LDA+SOC predicts that MgYAu2Cd2 (space group P-3m1, #164) has a density of states within about 0.2 eV of the Fermi level of 0.482 states/eV per atom.
OFR2 gives Ir7Al (space group Fm-3m, #225) a density of states within about 0.2 eV of the Fermi level of 0.760 states/eV per atom.